With transition-state theory on rev-vdW-DF2//r²SCAN+rVV10, we obtain for the reaction O-SiMe2Cl* + H2O → O-SiMe2(OH)* + HCl (co-reactant's ligand exchange; following O-H* + SiMe2Cl2 → O-SiMe2Cl* + HCl; the grafted Si is bonded to one O of the surface) on α-cristobalite SiO2(101) with a single-silanol density of 4.9 nm⁻² (cell area 1.63 nm²) (remark: r2SCAN+rVV10 missed its lab check on barriers; a higher saddle may lie on the way) a log10 of the first-order rate constant in s⁻¹ for barrier crossing from the adsorbed state at 300 °C of 1.9 and a log10 of the first-order rate constant in s⁻¹ for barrier crossing from the adsorbed state at 400 °C of 3.2.